r²SCAN gives Cs2CaP4O12 in I-4 an electron DOS effective mass of 0.54 m_e, a conduction-band effective DOS at 300 K of 9.9e+18 per cm³, a spacing of the two lowest CBs of 1.11 eV, an effective mass (holes) of 25 m_e, a density of states effective mass of holes of 23 m_e and an effective density of states at the valence band edge at 300 K of 2.8e+21 per cm³.
r²SCAN predicts that monoclinic Cr2 Na3 Np1 Se6 in C2/m, monoclinic has an electron DOS effective mass of 2.2 m_e, a conduction-band effective DOS at 300 K of 8.4e+19 per cm³, a gap to the next-higher conduction band in the same spin channel of 0.00 eV, a ΔE from CBM to opposite-spin CBM of 0.83 eV, an effective mass (holes) of 3.0 m_e and a density of states effective mass of holes of 2.8 m_e.
r2SCAN+rVV10 predicts that orthorhombic FrZnCmSe3 in Cmcm, orthorhombic has an electron DOS effective mass of 0.42 m_e, a conduction-band effective DOS at 300 K of 6.8e+18 per cm³, a gap to the next-higher conduction band in the same spin channel of 0.08 eV, an effective mass (holes) of 0.94 m_e, a density of states effective mass of holes of 1.8 m_e and an effective density of states at the valence band edge at 300 K of 6.3e+19 per cm³.
r2SCAN+rVV10 predicts that TlBiZn2Cl8 in R-3 has an electron DOS effective mass of 3.7 m_e, a conduction-band effective DOS at 300 K of 1.8e+20 per cm³, a spacing of the two lowest CBs of 0.18 eV, an effective mass (holes) of 7.1 m_e, a density of states effective mass of holes of 12 m_e and an effective density of states at the valence band edge at 300 K of 9.8e+20 per cm³.